DFT results

compound	space group	case	functional	remark	result
Al4Ca2Pd3Pt3	Cmmm	-	DFT-r2SCAN	-	Hill shear modulus 65.40 GPa; Hill Young's modulus EH 168.2 GPa; Hill-averaged Poisson ratio 0.286; polycrystalline longitudinal sound velocity 5.048 km/s; transverse acoustic velocity vT in polycrystalline form 2.764 km/s; Debye temperature from elastic wave velocities 352.3 K
tetragonal O3PbTi	-	Si_Pb, 1/8 substitution	DFT-r2SCAN	-	energy of substitution 0.72 eV
HgIn2Te2	P-1	Te_In (q = 0) (next to 6 Te), 30-atom supercell	DFT-PBEsol	-	density of electronic states g(E) within roughly 0.4 eV on either side of the Fermi level 0.376 states/eV per atom
Au4NiZn3	P4/mmm	V_Au (q = 0) (next to 6 Au, 4 Ni and 4 Zn), 32-atom supercell	HISS	-	density of electronic states g(E) within roughly 0.4 eV on either side of the Fermi level 0.259 states/eV per atom
HfNbTi2O8	C222	neutral O vacancy (next to 1 Hf, 1 Nb and 1 Ti), 36-atom cell, from the pure elements	DFT-PBEsol	doubtful	energy of formation 5.71 eV
Hf3Sb	I-4	-	DFT-PBEsol	-	computed band gap Eg 0.00 eV
Co3V	R-3m	(0001) slab, 8.0-Å-thick slab	DFT-r2SCAN	doubtful	avg. NN distance rNN 2.428 Å; film thickness (nucleus to nucleus) 6.053 Å; closest atom–atom distance 2.421 Å
Ge2Ni3Zr	P63/mmc	(10-10) slab, 6.8-Å-thick slab	DFT-PBEsol	-	density of electronic states g(E) within roughly 0.2 eV on either side of the Fermi level 0.668 states/eV per atom